| Compound | Symmetry | Case | Theory | Remark | Result |
|---|---|---|---|---|---|
| vacancy on an inner site of S in free-standing monolayer TiS3 | - | - | r2SCAN+rVV10 | - | preferred charge state when the Fermi level lies at the middle of the band gap 1 e |
| bare, unpassivated NiSi(010) (space group No. 62, Pnma setting, b shortest) | - | C atom (bonded to O and Co, and to Ni of the surface) of intact adsorbed Co(CO)3(NO), coverage 0.89 per nm² | r2SCAN+rVV10 | the thin slab distorts; the surface is metastable, as it has a lower form; partly dissociated, with a bond stretched by over 18%; a bond of the surface opens | bonded C–O distance 1.16 Å; bonded C–Co distance 1.83 Å; carbon–nickel bond distance to the surface 2.00 Å; vertical distance above the highest heavy atom of the adsorbate-free surface 2.1 Å |
| non-crystalline Ga2O3 | - | O atom (bonded to 3 Ga; 3.03 Å from the defect) at an O vacancy (charge 0; the missing O was bonded to 3 Ga; nearest metals Ga at 1.6 Å, Ga at 1.6 Å, Ga at 1.9 Å, Ga at 3.4 Å and Ga at 3.5 Å) | DFT-r2SCAN | such values missed their lab check; a learned potential made the glass | ¹⁷O quadrupole coupling constant (C_Q) 5.00 MHz; η (EFG) 0.56 |
| aqueous-phase reaction of H2O with SiH2(OH)-SiH2OH (Si cluster model) that breaks the Si-Si bond | - | 3 further explicit waters, in pure water, associative path | ωB97M-V/SMD//B3LYP-D4 | this method missed its lab check | gas-phase electronic contribution to ΔG‡ at 25 °C 58.1 kJ mol⁻¹; solvation contribution to the Gibbs free energy of activation (implicit solvent, 25 °C) 1.2 kJ mol⁻¹; zero-point component ΔE_ZPE of the Gibbs activation energy at 25 °C 3.6 kJ mol⁻¹; thermal enthalpy contribution to ΔG‡ at 25 °C -3.3 kJ mol⁻¹; activation entropy term −TΔS‡ at 25 °C 48.1 kJ mol⁻¹ |
| otherwise clean Si(001)-2×1 under +1.5% in-plane strain | - | reaction PH2* → PH* + H* (decomposition of an adsorbed fragment; the group's H moves to a surface Si atom that is two bonds from its site, and its P atom bonds to a surface Si atom that is bonded to its site) at the two atoms of one dimer (Si-PH2 and Si-H), 2.44 nm² cell | r2SCAN+rVV10 | this method missed its lab check on barriers; a bare dimer is flat rather than buckled in some state; a spin crossing wasn't calculated; on this stretched face a flat dimer may be lower | activation energy E_a 0.85 eV; reverse barrier 1.11 eV |
| reaction MoOCl3(g) + 3/2 H2O(g) → Mo(s) + 5/4 O2(g) + 3 HCl(g) | - | - | RPBE//rev-vdW-DF2 | this method missed its lab check, putting depositions too far uphill | ΔE_elec of reaction 6.55 eV; ΔG at 200 °C with each gas at 1 bar 5.39 eV; ΔG at 300 °C with each gas at 1 bar 5.20 eV; ΔG at 400 °C with each gas at 1 bar 5.02 eV |
| amorphous In-Ga-Zn oxide (In:Ga:Zn = 1:3:6) | - | Zn atom (bonded to 4 O; 1.87 Å from the defect) at an O vacancy (charge +2; the missing O was bonded to 1 Ga and 2 Zn; nearest metals Zn at 1.9 Å, Ga at 2.4 Å, Zn at 2.5 Å, Ga at 2.8 Å and Zn at 3.6 Å) | LAK on r2SCAN geometries | such values missed their lab check; a learned potential made the glass | ⁶⁷Zn quadrupolar coupling constant C_Q -10.9 MHz |
| atomic H adsorbed on bare GaN(10-10) | - | coverage 1.01 per nm² | r2SCAN+rVV10 | - | net atoms-in-molecules (Bader) charge on the adsorbate 0.36 e; adsorption-induced vacuum level shift -0.17 eV; unsigned net spin moment of the adsorbate by Hirshfeld population analysis 0.01 μB |
| free pair of neutral cesium and mercury atoms | - | lowest electronic state found, relative to the separate atoms | scalar-relativistic PBE0 | not checked against measurements | interaction energy ΔE_int at 1.5 Å 48.66 eV; interaction energy ΔE_int at 1.6 Å 33.92 eV; interaction energy ΔE_int at 1.8 Å 17.12 eV; interaction energy ΔE_int at 2 Å 9.081 eV; interaction energy ΔE_int at 2.2 Å 5.034 eV; interaction energy ΔE_int at 2.4 Å 2.890 eV |
| gadolinium and tantalum co-doped Hf0.5Zr0.5O2, monoclinic P21/c polymorph, 3.12% and 3.12% of cation sites respectively | - | stress-free, one quasi-random Hf15Zr15GdTaO64 cell | r2SCAN+rVV10 | - | average Z*_Born(Gd) 3.99 e; average Z*_Born(Hf) 5.20 e; average Z*_Born(Zr) 5.26 e; average Z*_Born(Ta) 6.24 e; average Z*_Born(O) -2.61 e |
| an intermediate of the gas-phase silylation SiH3N(CH3)2 + SiHCl3 → SiH3SiCl3 + HN(CH3)2 | - | singlet, whose only reacting bonds are the old Si-N and the new H-N | r2SCAN-D4//ωB97X-D3(BJ) | not checked against measurements | relative enthalpy at 298 K (vs. separated reactants) 92.8 kJ mol⁻¹ |
| the aqueous equilibrium [MoOF4(HF)] ⇌ [MoOF5]⁻ + H⁺ | - | - | ωB97M-V/SMD//B3LYP-D4 with no outer waters and a literature proton hydration energy | this method missed its lab check; the method's mean absolute error on like measurements is 4.1 log units | negative base-10 logarithm of the acid dissociation constant at 25 °C -13.0; standard-state reaction Gibbs free energy (25 °C) -74.3 kJ mol⁻¹ |
| hafnon (hafnium orthosilicate) | - | Al interstitial defect | DD-RSH-CAM | a lower state may be missing; this method missed its lab check | highest thermodynamically stable charge state 3 e |
| nitrogen incorporated in place of oxygen in an amorphous oxide of In, Ga and Zn in the atomic ratio 1:1:2 | - | - | DFT-r2SCAN | a learned potential made the glass; not checked against measurements, and a related check on crystals missed | σ of ε(+1/-1) over sites 0.32 eV; standard deviation of ε(+1/-1) − E_VBM across sites 0.31 eV |
| reaction HiPr-amd* → iPr-amd* + H* on Co/Si-terminated CoSi(100) | - | HiPr-amd: N,N'-diisopropylacetamidine, iPr-amd: N,N'-diisopropylacetamidinate | r2SCAN+rVV10//rev-vdW-DF2 | not checked against measurements; the slab's lower magnetic state isn't used | surface reaction energy ΔE, each adsorbate in its own cell -0.23 eV |
| gaseous MoOCl(OMe) | - | name: chloro(methoxo)oxomolybdenum | B2GP-PLYP-D3(BJ)//ωB97X-D3(BJ) | not checked against measurements | IE_v 8.33 eV; adiabatic IE 7.96 eV; vertical first electron affinity 1.31 eV; electron affinity E(optimized neutral) − E(optimized anion) 1.47 eV; vertical detachment energy of the anion 1.61 eV |
| amorphous SiO2 with 4.1 OH per nm² | - | reaction OH* + PhSH → SPh* + H2O (PhSH = benzenethiol), 1.45 nm² cell, gas at 10 Pa | transition-state theory on rev-vdW-DF2//r2SCAN+rVV10 | this method missed its lab check on sticking probabilities; one patch of a glass that a learned potential made; the slab has a lower form | Arrhenius activation energy referenced to the adsorbed state at 250 °C 1.78 eV; lg(k/s⁻¹) for the reaction starting from the adsorbed state, 250 °C -6.0; log10 k_r (reverse reaction, k_r in s⁻¹) at 250 °C 2.1; log10 of the fraction of impinging molecules that react at 250 °C -16.0 |
| alpha-Al2O3 | R-3c | C on Al's site next to F on O's site, charge +2, C1 symmetry | PBEsol at r2SCAN's lattice | - | mean separation of the defect's carbon atom from 3 neighbouring oxygen atoms 1.303 Å; mean separation of the defect's fluorine atom from 2 neighbouring aluminum atoms 1.865 Å |
| a free-standing (110) film of 12 cation layers cut from polar orthorhombic (Pca21) Hf0.5Zr0.5O2 | - | polar axis c, Hf and Zr in alternate planes, bare | r2SCAN+rVV10 | not checked against measurements | effective coordination number in cation layer 1 from the surface, averaged over both faces 5.3; effective coordination number in cation layer 2 from the surface, averaged over both faces 6.6; effective coordination number in cation layer 3 from the surface, averaged over both faces 6.9; effective coordination number in cation layer 4 from the surface, averaged over both faces 6.8; effective coordination number in cation layer 5 from the surface, averaged over both faces 6.8; effective coordination number in cation layer 6 from the surface, averaged over both faces 6.8 |
| hydroxylated anatase TiO2(001), with 4.7 terminal OH per nm², after replacing 4.7 OH per nm² by Cl | - | reaction OH(surface) + 1/2 Cl2(g) → Cl(surface) + 1/2 O2(g) + 1/2 H2(g), 1.28 nm² cell | RPBE//r2SCAN+rVV10 | not checked against measurements | coverage-averaged reaction energy, 0 → this coverage 1.53 eV |
| gaseous IrF6 | - | name: iridium hexafluoride | r2SCAN-D4//ωB97X-D3(BJ) | not checked against measurements; includes a large, rough spin-orbit shift | vertical first electron affinity 4.80 eV; electron affinity E(optimized neutral) − E(optimized anion) 5.15 eV; vertical detachment energy of the anion 5.33 eV |
| SrTiO3-based perovskite alloy with 1 Al on the Ti sublattice and 1 F on the O sublattice per 8 formula units | - | lowest arrangement found, stress-free, space group P1, pseudocubic axes a ≤ b ≤ c | DFT-PBEsol | the same calculation in PBEsol on the r2SCAN+rVV10 structure missed its lab check; its symmetry isn't settled | ε_∞,aa 5.78; b-axis optical permittivity 5.80; high-frequency dielectric constant along c 5.55 |
| oxidative attack of CH3C(O)OOH on the Ge–H bond of the SiGe model cluster GeH2(SiH3)-H in aqueous solution | - | 3 further explicit waters, etchant at 1 mol/L, one-step oxidation | ωB97M-V/C-PCM//B3LYP-D4 | this method missed its lab check; the change with temperature is unreliable; B3LYP-D4 and ωB97M-V disagree, so the saddle may be misplaced; probably too high, as this functional overestimates saddles with a long O-O bond; ωB97M-V's barriers for Ge and SiGe are far above those from measured etch rates | log10 of the Eyring rate constant per bond (s⁻¹) at 80 °C and 1 M etchant -9.2 |
| monoclinic hafnia | - | Os on the Hf site, net spin 0 μB at charge -2 and 1 μB at charge -3 | DFT-HSE06 | one charge is never the lowest (negative U) | generalized coordinate change ΔQ, charge states -2/-3 17.91 amu^½ Å; maximum displacement of any atom between the q = -2 and q = -3 geometries 1.23 Å |